Simulation summary

With HSE06, we obtain for GeMoO2 [Cmce] a computed band gap of 0.00 eV. With r²SCAN+rVV10, we obtain for Nb₅Te₄ [I4/m] a formation energy of -0.46 eV per atom. With r²SCAN+rVV10, we obtain for Y₂OBr₂ [C2/m] a volume of 25.4 Å³ per atom. Calculations on CaFe2O4-type BaLa₂O₄ with r2SCAN yield a shear modulus of 42 GPa and a Young's modulus of 109 GPa. With PBEsol, we obtain for HfTaAs [Pnma] (compare: mixture) a band gap in PBEsol of 0.00 eV. With r²SCANh, we obtain for Mg₁₆Sn₁₅GeP₃₂ [I4̄] a formation energy of -0.42 eV per atom. Calculations on La₃Sn [Pm3̄m] with r²SCAN+rVV10 (remark: the magnetic order is undecided) yield a net magnetic moment of 0.15 μB per atom. Calculations on Ta₃Hg₂N [P4₁32] with r2SCAN yield an elongation of the equilibrium shape of 1, a flatness of the equilibrium shape of 1, a mean surface energy of the equilibrium shape of 1.63 J/m², a formation energy of a 5 nm particle of -0.032 eV per atom and a sphericity of the equilibrium shape of 0.95. Calculations on orthorhombic CZGeS with HSE06 with spin-orbit coupling where it matters, at 300 K yield a density-of-states mass of the holes in HSE06 of 1.05 mₑ. With r2SCAN, we obtain for a (112̄2)-oriented surface of La₁₂Ag₃CuGe₄S₂₈ [P3] a surface energy of 0.70 J/m². Calculations on BaNi3Si2 [P63/mmc] with r2SCAN yield a net magnetic moment of 0.00 μB per atom. With r2SCAN, we obtain for the point defect V_Si⁰ in Gd₃Si₂O₈Br [Ima2] a change of the net moment by a vacancy of 0.00 μB. With r2SCAN, we obtain for a (112)-oriented surface of Zr₅Ga₃ [I4/mcm] a surface energy of 1.85 J/m². Calculations on a (100)-oriented surface of PbTi₃O₇ [P2₁/m] with the study of adsorption in HSE06+D4 (starting from r²SCAN's structures) yield an adsorption energy of CO by HSE06+D4 of -0.42 eV. Calculations on an isolated Cu solute atom in YHf₃N₄ [P6₃/mmc] with r2SCAN yield a heat of solution of Cu of 1.58 eV, a heat of solution of Cu at saturation of 1.58 eV, a change of volume by one atom of Cu of 0.0 Å³ and an excess of the heat at saturation over that from the element of 0.00 eV. With r2SCAN, we obtain for Nd₂Co₁₃Ru₄ [R3m] a volume of 14.0 Å³ per atom. Calculations on SrPd₂In [P6₃/mmc] with r2SCAN yield a bulk modulus of 50 GPa. With HSE06, we obtain for NbV₃O₈ [Cmmm] a volume of 10.3 Å³ per atom. With the study of a defect (r²SCAN, against HSE06's band edges), we obtain for the point defect Mg_Ga in Ga₂BiP [I4̄2d] a defect's formation energy in mid-gap, under the growth that favours it of 0.66 eV. With RPBE, we obtain for a (107)-oriented surface of La₃Pd₄Sb₄ [Immm] an adsorption energy of whole H2O in RPBE of -0.58 eV. Calculations on the point defect Znᵢ in Al₂Si₂O₇ [C2/c] with the study of a defect (r²SCAN, against HSE06's band edges) yield a defect's formation energy in mid-gap, under the growth that favours it of 2.72 eV and an interstitial's formation energy in mid-gap, from its element of 2.72 eV. Calculations on Hf₂NbC₃ [C2/c] (treated as non-magnetic) with r2SCAN yield a formation energy of -0.95 eV per atom. With r2SCAN, we obtain for NaCu6O8 [Fm-3m] a bulk modulus of 139 GPa. With HSE06, we obtain for Sr3ZrTi2O9 [C2/m] a formation energy of -3.31 eV per atom. With r²SCAN+rVV10, we obtain for Ba₆Bi₃O₂ [I4/mmm] a formation energy of -1.77 eV per atom. With HSE06, we obtain for Rb₂SiSb₂ [Ibam] a computed band gap of 1.16 eV. Calculations on DyCoSn [Pnma] with PBEsol yield a formation energy of -0.54 eV per atom. Calculations on In3AlAs4 [P-43m] with r²SCAN+rVV10 yield a density of 5.23 g/cm³, an energy above competing phases of 8 meV/atom and a cohesive energy of 3.41 eV/atom. With HSE06, as a correction to r²SCAN+rVV10, we obtain for a (112̄0)-oriented surface of Tl₂PbCr₂O₈ [R3̄m] (against: GaAs) (remark: the crystal distorts in a learned potential) an ionisation energy by HSE06 of 7.46 eV and an electron affinity by HSE06 of 4.53 eV. With r²SCAN's bands with HSE06's correction to the gap (with spin-orbit coupling), we obtain for SrAgP [P6₃/mmc] (temperature: 300, doping: 20) a computed band gap with spin-orbit coupling, negative for an overlap of 0.88 eV. With r²SCAN+rVV10, we obtain for LiTlCdSe3 [Cm] a volume of 27.3 Å³ per atom. With r²SCAN+U, we obtain for double perovskite Ca₂FeMoO₆ an energy of a vacancy of O in a face of 3.16 eV.